Calculated properties

trigonal CrTiSiC₃ (No. 156) was studied in DFT-r2SCAN, where its magnetic moment per atom equals 0.3 μB/atom. Within SCAN, tetragonal CoCuAl (No. 129) is found to have a magnetic moment per atom of 0.5 μB/atom. Within r2SCAN+rVV10, wolframite-type nickel molybdate (-2% (001) biaxial strain) (remark: not the ground state) is found to have a magnetic moment per atom of 0.3 μB/atom. rhombohedral SrVF₆ (No. 166) (+1% (112̄0) biaxial strain) was studied in PBEsol+U, where its magnetic moment per atom equals 0.1 μB/atom. Within vdW-DF, orthorhombic Fe₂InB₂ (No. 65) is found to have a magnetic moment per atom of 0.0 μB/atom. In experiments on unstrained Co2FeAl (Heusler, Fm-3m), the saturation moment per atom is 1.3 μB (polycrystal, 4.2 K, SQUID magnetometry). Within rMS-RPBEl, Co2FeAl (Fm-3m) (-3% biaxial strain in the (001) plane, other dimensions held) is found to have a magnetic moment per atom of 1.2 μB/atom. tetragonal Fe₂Ni₃Au (No. 123) (at the lattice parameters of Fe₂Ni₃Cu) was studied in PBEsol+SOC, where its magnetic moment per atom equals 1.1 μB/atom. Within WC, tetragonal NiGa₂Se₄ (No. 82) is found to have a magnetic moment per atom of 0.2 μB/atom. orthorhombic TmZn₂ (No. 74) was studied in DFT-r2SCAN, where its magnetic moment per atom equals 0.6 μB/atom. Within DFT-PBEsol, orthorhombic Cr₂FePd₂ (No. 63) is found to have a magnetic moment per atom of 0.7 μB/atom. monoclinic CoInO₄ (No. 14) was studied in HISS, where its magnetic moment per atom equals 0.3 μB/atom. Within DFT-PBEsol, tetragonal RuCoGa₂ (No. 123) (at the lattice parameters of RuPtGa₂) is found to have a magnetic moment per atom of 0.1 μB/atom. Within DFT-r2SCAN, rhombohedral LiFeF₆ (No. 148) is found to have a magnetic moment per atom of 0.4 μB/atom. VSi2C3 (P3m1) was studied in DFT-HSE06, where its magnetic moment per atom equals 0.2 μB/atom. Within DFT-PBEsol, Fe6SbSi (P4/mmm) is found to have a magnetic moment per atom of 1.3 μB/atom. orthorhombic MgPt₂Ni (No. 65) ([010]–[100] shear strain: +2.25%) was studied in DFT-HSE06, where its magnetic moment per atom equals 0.4 μB/atom.